surface reaction Rh(acac)3(ads) → Rh(acac)2(ads) + acac(ads) on Rh(211) at an initial B coverage of 11.2 nm⁻², 1.78 nm² cell, acac: acetylacetonate by harmonic transition-state theory on RPBE//rev-vdW-DF2 (remark: the surface itself rearranges; DFT didn't follow the whole path; may be too fast, as any rise to the separated fragments isn't counted; the reactant is unbound in this method, so this means little) => base-10 logarithm of the forward reaction rate constant in s⁻¹ at 200 °C -5.7, base-10 logarithm of the forward reaction rate constant in s⁻¹ at 300 °C -2.4, base-10 logarithm of the forward reaction rate constant in s⁻¹ at 400 °C 0.0
the reaction CH3OH* → CH2OH* + H* on Ru(0001) precovered with 1.3 dmbd per nm², 1.59 nm² cell, dmbd: 2,3-dimethylbutadiene by harmonic transition-state theory on optB88-vdW//rev-vdW-DF2 (remark: the same calculation in rev-vdW-DF2 missed its lab check on clean surfaces' barriers) => base-10 logarithm of the forward reaction rate constant in s⁻¹ at 200 °C 5.2, base-10 logarithm of the forward reaction rate constant in s⁻¹ at 300 °C 6.4, base-10 logarithm of the forward reaction rate constant in s⁻¹ at 400 °C 7.2, log10 of the reverse rate constant in s⁻¹ at 300 °C, per site at unit coverages 5.9